DFT results

compound; symmetry; method; result
tetragonal CaPd9Sb2; No. 123; DFT (r2SCAN); "electric field gradient V_zz at Ca 0.83 ×10²¹ V/m²; η_Q(Ca) 0.00; Ca quadrupolar coupling magnitude 0.821 MHz; position of the highest-frequency peak in the calcium NQR spectrum 0.176 MHz; electric field gradient V_zz at Sb -1.17 ×10²¹ V/m²; η_Q(Sb) 0.00"
rhombohedral CuIr2Sn4; No. 166; DFT (r2SCAN); "electric field gradient V_zz at Cu -7.75 ×10²¹ V/m²; η_Q(Cu) 0.00; Cu quadrupolar coupling magnitude 41.2 MHz; position of the highest-frequency peak in the copper NQR spectrum 20.6 MHz"
RhGa2Al6; P-62m; DFT (r2SCAN); "electric field gradient V_zz at Rh 8.44 ×10²¹ V/m²; η_Q(Rh) 0.00; electric field gradient V_zz at Ga 6.87 ×10²¹ V/m²; η_Q(Ga) 0.00; Ga quadrupolar coupling magnitude 28.4 MHz; position of the highest-frequency peak in the gallium NQR spectrum 14.2 MHz"
tetragonal NiRhSn; No. 129; DFT (r2SCAN); "electric field gradient V_zz at Ni 1.50 ×10²¹ V/m²; η_Q(Ni) 0.00; Ni quadrupolar coupling magnitude 5.87 MHz; position of the highest-frequency peak in the nickel NQR spectrum 2.94 MHz; electric field gradient V_zz at Rh -3.85 ×10²¹ V/m²; η_Q(Rh) 0.00"
Nb2WZn; P4/mmm; DFT (r2SCAN); "electric field gradient V_zz at Zn -0.72 ×10²¹ V/m²; η_Q(Zn) 0.00; Zn quadrupolar coupling magnitude 2.12 MHz; position of the highest-frequency peak in the zinc NQR spectrum 0.635 MHz"
monoclinic Cl8NaPb2Sc; No. 10; r2SCAN+rVV10; "electric field gradient V_zz at Na 0.47 ×10²¹ V/m²; η_Q(Na) 0.18; Na quadrupolar coupling magnitude 1.17 MHz; position of the highest-frequency peak in the sodium NQR spectrum 0.589 MHz; electric field gradient V_zz at Pb 6.61 ×10²¹ V/m²; η_Q(Pb) 0.97"
Fr2NaAsO4; P21/m; DFT (r2SCAN); "electric field gradient V_zz at Na 0.51 ×10²¹ V/m²; η_Q(Na) 0.39; Na quadrupolar coupling magnitude 1.28 MHz; position of the highest-frequency peak in the sodium NQR spectrum 0.658 MHz; electric field gradient V_zz at As -1.34 ×10²¹ V/m²; η_Q(As) 0.22"
tetragonal Li2Na2Se4Ti; No. 121; r2SCAN+rVV10; "electric field gradient V_zz at Se -0.67 ×10²¹ V/m²; η_Q(Se) 0.99"
tetragonal MnO4SnZn; No. 91; r2SCAN+U; "electric field gradient V_zz at Zn 1.92 ×10²¹ V/m²; η_Q(Zn) 0.84; Zn quadrupolar coupling magnitude 5.65 MHz; position of the highest-frequency peak in the zinc NQR spectrum 1.53 MHz; electric field gradient V_zz at Mn 1.73 ×10²¹ V/m²; η_Q(Mn) 0.83"
hexagonal AuSbSr; No. 187; r2SCAN+rVV10; "electric field gradient V_zz at Sr -0.82 ×10²¹ V/m²; η_Q(Sr) 0.00; Sr quadrupolar coupling magnitude 6.03 MHz; position of the highest-frequency peak in the strontium NQR spectrum 1.01 MHz; electric field gradient V_zz at Sb -23.4 ×10²¹ V/m²; η_Q(Sb) 0.00"
orthorhombic C2KN4Y; No. 60; DFT (r2SCAN); "electric field gradient V_zz at K 1.96 ×10²¹ V/m²; η_Q(K) 0.91; K quadrupolar coupling magnitude 2.86 MHz; position of the highest-frequency peak in the potassium NQR spectrum 1.62 MHz; electric field gradient V_zz at Y 2.53 ×10²¹ V/m²; η_Q(Y) 0.20"
Ag5(AsO4)F2; Amm2; DFT (r2SCAN); "electric field gradient V_zz at As 2.68 ×10²¹ V/m²; η_Q(As) 0.72; As quadrupolar coupling magnitude 20.1 MHz; position of the highest-frequency peak in the arsenic NQR spectrum 10.9 MHz; electric field gradient V_zz at F -3.67 ×10²¹ V/m²; η_Q(F) 0.60"